Simulation summary

bilayer of MoSSe (S-Mo-Se from the bottom) over MoSSe (Se-Mo-S from the bottom) along the sliding path from AbA BcB to AbA CaC, in-plane lattice strained +4% along both axes, site letters run upward, cations lowercase and anions uppercase; optB86b-vdW (remark: the same calculation in r2SCAN+rVV10 missed its lab check; sensitive to the choice of valence shells); width of a shear domain wall (Frenkel-Kontorova model): 3.28 nm
In4AsP3 in P-43m, interstitial Au, an ordered alloy, with the pure elements as reservoirs; HSE06 (remark: a lower state may be missing; not checked against measurements); formation energy with Fermi level in mid gap: 1.60 eV; most stable charge with Fermi level in mid gap: 1 e; formation energy with Fermi level at valence band top (charge +1): 1.03 eV
AlN, O on the N site adjacent to Si on the Al site, q = -1, S = 1/2, approximate Cs symmetry; HSE06; net spin on all the Al atoms: 0.42 electrons; net spin on all the N atoms: 0.30 electrons; net spin on all the O atoms: 0.02 electrons; net spin on all the Si atoms: 0.26 electrons
a-InGaZnO (In:Ga:Zn = 2:3:1), O atom (bonded to 1 In and 2 Ga; 2.82 Å from the defect) at interstitial H (charge +1; as a hydroxyl; nearest metals Ga at 2.5 Å, Ga at 2.6 Å, Ga at 2.6 Å, Zn at 2.7 Å and In at 2.8 Å); r²SCAN (remark: not checked against measurements; a learned potential made the glass; without the cell's charged background, about 0.2 eV higher per unit of positive charge; with the core hole its sign may differ); initial-state O 1s binding-energy shift (relative to its element's mean in the defect-free film): 0.41 eV; initial-state O 1s binding-energy shift (relative to the same atom without the defect): 0.10 eV